Calculated properties

Compound & Case & Method & Remark & Transition level above valence band of amorphous InGa3Zn2O8 (+2/+1) [eV] \\
\hline
V_O near the a-HfO$_2$/a-InGa$_3$Zn$_2$O$_8$ interface & 6.3 Å deep in the a-InGa$_3$Zn$_2$O$_8$ layer measured from interface 1, bonded to 2 Ga and 1 In & DFT (r2SCAN) & one site in one model; one charge is only metastable; the glass itself may hold the carrier; a nearby site is lower; a lower state of another sort isn't counted; a lower structure may be missing; the same calculation in HSE06 missed its lab check & 1.79 \\